Task: estimate the r2SCAN on r2SCAN+rVV10 geometries result for a C atom (in C4H9S; bonded to 2 H and 2 C; one of 2 alike) of reacted BuSH (split into C4H9S (on Ru) and H (on Ru)) on pristine Ru(0001) (surface coverage 0.99 nm⁻²) (remark: other products may be lower).
Answer: Bader charge of C (ground state) 0.03 e, Bader charge of C (with the core hole, counting its charge) -1.08 e, adsorbate's gain of Bader electrons with the core hole (which overstates the charge transfer) 0.44 and range of the initial-state C 1s shifts over the like atoms (highest less lowest) 0.17 eV